Calculated properties

Al1 In1 P2 [No. 115], Mo-on-In substitution (Mo(In))
functional: r2SCAN with HSE06 band edges
ZPL position for hole capture by a center of charge 0: 1.24 eV
lattice reorganization energy λ (h⁺ capture, initial q = 0): 0.22 eV
mean phonon energy ħω for hole capture at q = 0: 35 meV
HR factor S, lower limit (h⁺ capture, charge state 0): 6.2
classical activation barrier to radiationless hole capture at a centre of charge 0: 1.21 eV
300 K emission peak width (FWHM) for capture of a VBM hole by the 0 charge state: 0.27 eV

Al3 As4 In1 [No. 215], P-on-Al substitution (P(Al)), ordered phase of the alloy
functional: DD-RSH-CAM
ZPL position for hole capture by a center of charge 0: 1.20 eV
lattice reorganization energy λ (h⁺ capture, initial q = 0): 0.18 eV
mean phonon energy ħω for hole capture at q = 0: 29 meV
HR factor S, lower limit (h⁺ capture, charge state 0): 6.3
classical activation barrier to radiationless hole capture at a centre of charge 0: 1.40 eV
luminescence peak if a centre of charge 0 captures a hole radiatively: 1.02 eV

Bi1 Sb1 Te3 [No. 10], Ta interstitial (Ta(i)), ordered phase of the alloy
functional: r2SCAN+rVV10 with HSE06 band edges
remark: an unsure finite-size correction; a lower state may be missing; a charge may not be stable; this method missed its lab check on levels
ZPL position for hole capture by a center of charge +2: 0.36 eV
lattice reorganization energy λ (h⁺ capture, initial q = +2): 0.10 eV
300 K emission peak width (FWHM) for capture of a VBM hole by the +2 charge state: 0.17 eV

Mg1 Se2 Zn1 [No. 115], Cr interstitial (Cr(i)), ordered phase of the alloy
functional: r2SCAN+rVV10 with HSE06 band edges
remark: a lower state may be missing
E_ZPL (electron capture, initial charge +2): 2.14 eV
reorganization energy for electron capture by the q = +2 defect: 0.67 eV
spectral width of the emission at T = 300 K (e⁻ capture, initial q = +2): 0.45 eV

2H-WS2 [P63/mmc], Ni on W's site
functional: DD-RSH-CAM
remark: a lower state may be missing; this method missed its lab check on levels
ZPL position for hole capture by a center of charge -2: 1.19 eV
lattice reorganization energy λ (h⁺ capture, initial q = -2): 0.03 eV
luminescence peak if a centre of charge -2 captures a hole radiatively: 1.16 eV
300 K emission peak width (FWHM) for capture of a VBM hole by the -2 charge state: 0.09 eV

Al7 Ga1 N8 [No. 8], Se-on-N substitution (Se(N)), ordered alloy, 4b site with 3 Al and 1 Ga nearest neighbors at an average distance of 1.90 Å
functional: HSE06 hybrid DFT
remark: a lower state may be missing; this method missed its lab check on levels
ZPL position for hole capture by a center of charge 0: 4.92 eV
lattice reorganization energy λ (h⁺ capture, initial q = 0): 1.15 eV
mean phonon energy ħω for hole capture at q = 0: 71 meV
HR factor S, lower limit (h⁺ capture, charge state 0): 16.1
classical activation barrier to radiationless hole capture at a centre of charge 0: 3.10 eV
luminescence peak if a centre of charge 0 captures a hole radiatively: 3.77 eV

rutile magnesium fluoride, W interstitial (W(i))
functional: r2SCAN with HSE06 band edges
remark: a lower state may be missing; an unsure finite-size correction; a charge may not be stable
ZPL position for hole capture by a center of charge +2: 5.82 eV
lattice reorganization energy λ (h⁺ capture, initial q = +2): 3.06 eV
mean phonon energy ħω for hole capture at q = +2: 47 meV
classical activation barrier to radiationless hole capture at a centre of charge +2: 0.62 eV
300 K emission peak width (FWHM) for capture of a VBM hole by the +2 charge state: 1.05 eV

cubic lanthana, Cu interstitial (Cu(i))
functional: r2SCAN with HSE06 band edges
remark: a lower state may be missing; the carriers may be the host's own
E_ZPL (electron capture, initial charge +2): 3.81 eV
reorganization energy for electron capture by the q = +2 defect: 0.98 eV
mean phonon energy of the q → q − 1 electron-capture transition with q = +2: 54 meV
lower bound on the HR factor for electron capture at charge +2: 18.1
classical CC-diagram barrier to nonradiative electron trapping by a defect of charge +2: 2.05 eV
spectral width of the emission at T = 300 K (e⁻ capture, initial q = +2): 0.61 eV